Simulation summary

Compound  Case  Theory  Remark  Infrared intensity I⊥ (per cell, field perpendicular to the surface plane) [km/mol]
OH-terminated α-cristobalite SiO2(101) with 4.9 single Si-OH groups per nm²  band of the Si-O stretch of OH bonded to Hf and Si (one mode per cell) at the reacting site after the step O-H* + Hf(NEt2)4 → O-Hf(NEt2)3* + HNEt2, 1.6 nm² cell  r2SCAN+rVV10  not checked against measurements; the product may have lower forms  120